{"compound": "monoclinic ZrO2", "space_group": "P21/c", "system": "Ca on Zr's site next to Si on Zr's site, charge -1, spin 1/2, about C1 symmetry, nucleus: Zr with 7 O at 2.07 to 2.26 Å, 2.26 Å from the atom with the most spin", "method": "r2SCAN on HSE06 geometries", "remark": "this charge is never the stable one", "⁹¹Zr quadrupole coupling constant CQ [MHz]": -34.1, "N↑ − N↓ in the atom's Voronoi cell [electrons]": -0.015}